Computed values

Task: estimate the r2SCAN result for the (001) surface of Ag4SnSe5 [I4/m] (8.2 Å film).
Answer: mean nearest-neighbor separation 2.659 angstrom, film thickness (nucleus to nucleus) 5.575 angstrom and minimum interatomic distance 2.635 angstrom

Q: What does PBEsol give for the (10-10) surface of BaCu2Al [R-3m] (7.4 Å film)?
A: The mean nearest-neighbor separation is 2.592 angstrom, the film thickness (nucleus to nucleus) is 6.051 angstrom and the minimum interatomic distance is 2.378 angstrom.

Task: estimate the HSE06 result for the (010) surface of InAl2B2As5 [Cm] (5.6 Å film).
Answer: mean nearest-neighbor separation 2.230 angstrom, film thickness (nucleus to nucleus) 4.626 angstrom and minimum interatomic distance 2.019 angstrom

Q: What does r2SCAN give for the (11-20) surface of Ta2AlC [R3m] (9.2 Å film)?
A: The mean nearest-neighbor separation is 2.275 angstrom, the film thickness (nucleus to nucleus) is 7.622 angstrom and the minimum interatomic distance is 2.045 angstrom.

Task: estimate the r2SCAN result for the (10-11) facet of rhombohedral Pt7Ag6 [#166] (4.5 Å thick film).
Answer: mean nearest-neighbor separation 2.689 angstrom, film thickness (nucleus to nucleus) 3.630 angstrom and minimum interatomic distance 2.592 angstrom

Q: What does r2SCAN give for the (10-10) facet of hexagonal CaCdPb [#189] (13.3 Å thick film)?
A: The mean nearest-neighbor separation is 3.077 angstrom, the film thickness (nucleus to nucleus) is 12.16 angstrom and the minimum interatomic distance is 2.936 angstrom.

Q: What does r2SCAN give for the (001) facet of monoclinic Cu6Zn5Ge [#10] (19.1 Å thick film)?
A: The mean nearest-neighbor separation is 2.563 angstrom, the film thickness (nucleus to nucleus) is 17.56 angstrom and the minimum interatomic distance is 2.539 angstrom.

Q: What does r2SCAN give for the (110) facet of cubic TaNbWRu [#216] (9.0 Å thick film)?
A: The mean nearest-neighbor separation is 2.679 angstrom, the film thickness (nucleus to nucleus) is 6.695 angstrom and the minimum interatomic distance is 2.626 angstrom.

Q: What does HSE06 give for the (001) facet of monoclinic Na2ThAg2Se4 [#12] (20.8 Å thick film)?
A: The mean nearest-neighbor separation is 2.770 angstrom, the film thickness (nucleus to nucleus) is 18.82 angstrom and the minimum interatomic distance is 2.605 angstrom.

Q: What does r2SCAN give for the (100) surface of marcasite-type NiSe2 [Pnnm] (7.3 Å film)?
A: The mean nearest-neighbor separation is 2.323 angstrom, the film thickness (nucleus to nucleus) is 6.747 angstrom and the minimum interatomic distance is 2.264 angstrom.

Task: estimate the HSE06 result for the (100) facet of tetragonal RbSrSb [#129] (8.4 Å thick film).
Answer: mean nearest-neighbor separation 3.346 angstrom, film thickness (nucleus to nucleus) 5.779 angstrom and minimum interatomic distance 3.176 angstrom

Task: estimate the r2SCAN result for the (10-11) facet of rhombohedral CuAl4 [#166] (12.1 Å thick film).
Answer: mean nearest-neighbor separation 2.606 angstrom, film thickness (nucleus to nucleus) 11.21 angstrom and minimum interatomic distance 2.491 angstrom

Q: What does r2SCAN give for the (100) facet of tetragonal Ca2Sc2Sb2P [#139] (4.8 Å thick film)?
A: The mean nearest-neighbor separation is 2.761 angstrom, the film thickness (nucleus to nucleus) is 3.580 angstrom and the minimum interatomic distance is 2.520 angstrom.

Task: estimate the r2SCAN result for the (10-11) surface of Nb7Rh6 [R-3m] (13.3 Å film).
Answer: mean nearest-neighbor separation 2.617 angstrom, film thickness (nucleus to nucleus) 12.67 angstrom and minimum interatomic distance 2.549 angstrom

Q: What does r2SCAN give for the (110) surface of Heusler ScPd2In [Fm-3m] (6.9 Å film)?
A: The mean nearest-neighbor separation is 2.737 angstrom, the film thickness (nucleus to nucleus) is 4.881 angstrom and the minimum interatomic distance is 2.660 angstrom.

Q: What does r2SCAN give for the (100) facet of tetragonal Fe7Ir [#139] (6.0 Å thick film)?
A: The mean nearest-neighbor separation is 2.484 angstrom, the film thickness (nucleus to nucleus) is 4.122 angstrom and the minimum interatomic distance is 2.464 angstrom.

Task: estimate the HSE06 result for the (110) facet of tetragonal calcium silicon nitride [#122] (7.4 Å thick film).
Answer: mean nearest-neighbor separation 1.865 angstrom, film thickness (nucleus to nucleus) 6.264 angstrom and minimum interatomic distance 1.636 angstrom

Task: estimate the r2SCAN result for the (001) facet of orthorhombic ZrMoSi [#62] (12.3 Å thick film).
Answer: mean nearest-neighbor separation 2.588 angstrom, film thickness (nucleus to nucleus) 10.71 angstrom and minimum interatomic distance 2.494 angstrom

Task: estimate the PBEsol result for a slab model of the (100) surface of Ta4Ga2C (about 7 Å thick, orientation given in the ordered crystal's axes, with titanium in place of the outermost tantalum).
Answer: mean nearest-neighbor separation 2.248 angstrom, vertical height h between the lowest and highest atoms 5.436 angstrom and nearest-neighbour separation between a substitutional atom and the host film 2.046 angstrom

Q: What does PBEsol give for a slab model of the (10-10) surface of Nb2CoAl3 (about 13 Å thick, orientation given in the ordered crystal's axes, with silicon in place of the outermost aluminum)?
A: The mean nearest-neighbor separation is 2.524 angstrom, the vertical height h between the lowest and highest atoms is 11.64 angstrom and the nearest-neighbour separation between a substitutional atom and the host film is 2.283 angstrom.

Q: What does r2SCAN give for the (100) facet of tetragonal YCo2BGe [#107] (3.7 Å thick film)?
A: The mean nearest-neighbor separation is 2.181 angstrom, the film thickness (nucleus to nucleus) is 2.602 angstrom and the minimum interatomic distance is 1.910 angstrom.

Task: estimate the r2SCAN result for the (100) facet of tetragonal Hf2Ni2Sn [#136] (10.5 Å thick film).
Answer: mean nearest-neighbor separation 2.574 angstrom, film thickness (nucleus to nucleus) 9.190 angstrom and minimum interatomic distance 2.471 angstrom

Q: What does r2SCAN give for the (001) facet of orthorhombic MoNi2 [#63] (4.2 Å thick film)?
A: The mean nearest-neighbor separation is 2.445 angstrom, the film thickness (nucleus to nucleus) is 2.001 angstrom and the minimum interatomic distance is 2.412 angstrom.

Q: What does r2SCAN give for the (11-20) surface of HgZnSeTe [P3m1] (10.7 Å film)?
A: The mean nearest-neighbor separation is 2.580 angstrom, the film thickness (nucleus to nucleus) is 9.753 angstrom and the minimum interatomic distance is 2.400 angstrom.